Calculated properties

Compound & System & Method & Remark & Result \\
\hline
an O vacancy with added H near the interface of amorphous SiO2 on amorphous InGaZnO4 & 6.4 Å into the amorphous InGaZnO4 from interface 1 & TASK & one site in one model; shallow levels aren't counted; the passivant doesn't stay bonded at the defect; includes a wider rearrangement of the stack & stable charge with the Fermi level at the VBM of amorphous InGaZnO4 3 e; stable charge with the Fermi level at the CBM of amorphous InGaZnO4 1 e \\
tetragonal (P4mm) PbZr0.5Ti0.5O3(001) sandwiched between short-circuited Ag(001) electrodes & 17 cation planes thick, ending in (Zr,Ti)O2, ordered alloy, fcc Ag strained to fit the film, abrupt single-domain model & r2SCAN+rVV10 & not checked against measurements & out-of-plane strain in the film's middle (relative to the bulk at the same in-plane lattice) -1.0 %; mean out-of-plane polar cation-anion offset in the bulk 0.42 Å \\
HBr + Al(OH)2(OAl(OH)2(H2O))(H2O) → AlBr(OH)2(H2O) + Al(OH)3(H2O) in aqueous solution & 1 M undissociated species in pure water, implicit solvent only & LC-ωPBE-D3(BJ)/SMD//B3LYP-D4 & checked against only a few measurements & Gibbs energy of reaction at 25 °C 1.2 kJ/mol \\
Si(110) with a chemisorbed hydrogen overlayer & band of the bend of SiH bonded to Ge and two Si (4 modes per cell) at the reacting site before the step H* + H* → H2(g) (at two bonded surface atoms (Si-H and Ge-H)), supercell cross-section 1.3 nm² & PBEsol & - & harmonic wavenumber (intensity-weighted mean) 591 cm-1 \\